First-principles data

compound, space group, system, theory, remark, result
gas-phase reaction SeH(NiPr2) → SeH(NHiPr) + propene, -, -, transition-state theory on CCSD(T)//PBE0-D3(BJ), not checked against measurements, decadic logarithm of k∞ in s⁻¹ at a temperature of 200 °C -15.5; decadic logarithm of k∞ in s⁻¹ at a temperature of 300 °C -10.4; decadic logarithm of k∞ in s⁻¹ at a temperature of 400 °C -6.8
free-standing (001) slab of polar orthorhombic (Pca21) HfO2 with 6 cation layers, -, "polar c axis, 1×2 supercell, 2 OH⁻ adsorbed on the positive surface and as many H⁺ on the negative, 2 Lu substituting for Hf and 1 O vacancy, all per 52 Å² cell, dopants in the central layers", r²SCAN on r²SCAN+rVV10 geometries, not checked against measurements; sensitive to the arrangement of H; its sign can depend on which middle layer the dopants took, ΔE_vac(doped) − ΔE_vac(undoped) with ΔE_vac taken as positive minus negative polar face -1.49 eV
TiCl4* + H* → TiCl3* + HCl* step on the (100) surface of TiN with mixed N/Ti termination, -, -, RPBE//rev-vdW-DF2, "the saddle is only one stage's, and another may be higher; freeing the products takes more than this barrier; DFT didn't follow the whole path; a reactant or product has no intact minimum", barrier height from the separately adsorbed reactants 1.82 eV
tetragonal PbTiO3, P4mm, Na on Pb's site, DD-RSH-CAM, -, "d_min(Na–O), q = -1 2.41 Å; magnitude of the Na displacement from its lattice site for defect charge -1 0.16 Å"
hydrogenated amorphous silicon carbide (SiC:H) with 42% H (modelled as Si40C44H60), -, "reaction Si-CH3 + HF → Si-F + CH4 of one molecule with one Si-CH3 bond, at one 1.88 Å bond picked for a low transition state, with the attacked Si bonded to 2 C and 2 Si, and the leaving C to 3 H and 1 Si at angles of 108°, 109° and 114° to the bond", PBE0-D3(BJ) on r²SCAN+rVV10 geometries, "barely checked against measurements; the glass is a bond-switching model; probably about 0.2 eV too low, to judge by coupled cluster on molecules", transition-state energy relative to the gas-phase molecule and pristine glass 1.35 eV; reaction barrier measured from the molecule's most stable state beside the bond 1.53 eV
gaseous WO(NH2)2, -, name: diamidooxotungsten, r²SCAN-D4//ωB97X-D3(BJ), not checked against measurements, vertical IE 6.88 eV; adiabatic ionization energy 6.85 eV; EA_adiab 0.48 eV; negative-ion vertical detachment energy 1.09 eV
amorphous Si3N4 with surface densities of 4.3 NH2 and 4.3 NH per nm², -, "reaction N-H* + MoO2Cl2 → N-MoO2Cl* + HCl at a full inhibitor layer of acetylacetone (enol) (bound by Hacac + NH2* → C5H7O2* + NH3; 3.4 per nm²), cell footprint 1.16 nm², gas pressure set to 10 Pa", transition-state theory on HSE06-D3(BJ)//r²SCAN+rVV10, "not checked against measurements; from a constrained structure, not a true saddle; its edge-sharing tetrahedra may be unusually reactive; one patch of a glass that a learned potential made; the final products' energy is unknown; the slab has a lower form; with estimated vibrations", "lg(r_net / s⁻¹) per site, competing pathways excluded, T = 250 °C -29.3; lg(r_net / s⁻¹) per site, competing pathways excluded, T = 400 °C -22.8; lg(r_net / s⁻¹) per site, competing pathways excluded, T = 550 °C -18.7"
IrO2, P42/mnm, "interstitial fluorine diffusion, HF/H2 atmosphere with 1 bar of each gas, along the fastest direction [001], extrapolated from the dilute regime assuming no compound forms", r²SCAN+rVV10 + harmonic transition-state theory on rescaled r²SCAN geometries and vibrations, not checked against measurements, base-10 logarithm of the permeability in atoms per meter per second at 100 °C -47.1; base-10 logarithm of the permeability in atoms per meter per second at 400 °C -18.1; base-10 logarithm of the permeability in atoms per meter per second at 800 °C -4.5
amorphous InGaZnO4 with 6.9 OH per nm², -, "etch step *Ga + *OH + HCl(g) + H2O(g) → *Ga-Cl + H2O(g) + H2O(g) (HCl turning OH into H2O, with H2O as the proton's relay, with its Cl going to Ga), 1.16 nm² cell", r²SCAN+rVV10, "one patch of a glass that a learned potential made; the surface is metastable, as it has a lower form", "zero-point correction to the co-adsorption energy of both molecules before reaction 0.14 eV; reaction ZPE change, ΔZPE_rxn (separated products minus separated reactants) 0.05 eV"
Br_S in free-standing monolayer 2H-WS2, -, -, HSE06 hybrid DFT, "such sites, shapes and spins missed their lab check", "total spin moment, charge state -1 0.0 Bohr magnetons; shortest Br–W bond length, charge state -1 2.71 Å; Bader (QTAIM) charge of the Br atom, q = -1 -0.46 e"
the aqueous cleavage of the Si-H bond of SiF3-H by HF, -, "3 further explicit waters, etchant at 1 mol/L, associative path", LC-ωPBE-D3(BJ)/SMD//B3LYP-D4, this method missed its lab check, "Gibbs free energy of association of the separated reactants into the reactant complex at 25 °C 32.6 kJ mol⁻¹; relative Gibbs energy of intermediate 1 (adduct, 25 °C, separated reactants = 0) 1.3 kJ mol⁻¹; free energy of the second transition state (formation of the Si–O bond) relative to the isolated reactants at 25 °C 28.0 kJ mol⁻¹; free energy of intermediate 2 (an adduct) with respect to the isolated reactants at 25 °C 22.0 kJ mol⁻¹; Gibbs energy of the third transition state relative to the separated reactants (Si-H breaks and H transfer, 25 °C) 47.8 kJ/mol; G_rel of the product complex (25 °C, reference: infinitely separated reactants) -79.9 kJ mol⁻¹"
gas-phase reaction InMe2(OiPr) → InHMe2 + Me2CO, -, -, transition-state theory on ωB97M-V//PBE0-D3(BJ), not checked against measurements, decadic logarithm of k∞ in s⁻¹ at a temperature of 200 °C 1.7; decadic logarithm of k∞ in s⁻¹ at a temperature of 300 °C 3.7; decadic logarithm of k∞ in s⁻¹ at a temperature of 400 °C 5.1